DFT results

The reaction C5H14NSi* + H2 → SiMe3(NMe2) + H* at a full inhibitor layer of (dimethylamino)trimethylsilane (bound by SiMe3(NMe2) → SiC5H14N* + ½ H2; 2.0 per nm²) on bare W(110) surface (1.48 nm² supercell, gas pressure 10 Pa) was studied in transition-state theory on r²SCAN+rVV10 (remark: this method missed its lab check on layers' densities and losses; the loss may only thin the layer; the saddle may be that of another motion), where its log10 of the net rate per site in s⁻¹, ignoring competing reactions (150 °C) equals -5.7, its log10 of the net rate per site in s⁻¹, ignoring competing reactions (250 °C) equals -1.5, its log10 of the net rate per site in s⁻¹, ignoring competing reactions (350 °C) equals 0.7 and its log10 of the net rate per site in s⁻¹, ignoring competing reactions (450 °C) equals 1.4.
Within transition-state theory on optB88-vdW//r²SCAN+rVV10, the reaction O-H* + HfCp(NMe2)3 → O-Hf(NMe2)3* + CpH (HfCp(NMe2)3 = (cyclopentadienyl)tris(dimethylamido)hafnium) on Si(100)-2×1 fully covered by H–Si–Si–OH dimers with the same orientation along the row (1.18 nm² supercell, gas pressure 10 Pa) (remark: r2SCAN+rVV10 missed its lab check on sticking probabilities; a higher saddle may lie on the way; a lower path may exist; with estimated vibrations) is found to have a log10 of the net rate per site in s⁻¹, ignoring competing reactions (150 °C) of -0.8, a log10 of the net rate per site in s⁻¹, ignoring competing reactions (250 °C) of -1.3, a log10 of the net rate per site in s⁻¹, ignoring competing reactions (350 °C) of -1.6 and a log10 of the net rate per site in s⁻¹, ignoring competing reactions (450 °C) of -1.8.